model SiOCH: methylated a-SiO₂, 2.8 Si-CH₃ nm⁻², 1.4 OH nm⁻², reaction O-H* + MoCp2H2 → O-MoH2(C5H5)* + CpH (MoCp2H2 = bis(cyclopentadienyl)dihydridomolybdenum), 1.45 nm² cell / HSE06-D3(BJ)//r2SCAN+rVV10 (remark: r2SCAN+rVV10 missed its lab check on barriers; one patch of a glass that a learned potential made; the slab may have a lower form) / activation barrier from the adsorbed state 1.99 eV / ΔE‡ relative to the separated reactants 0.98 eV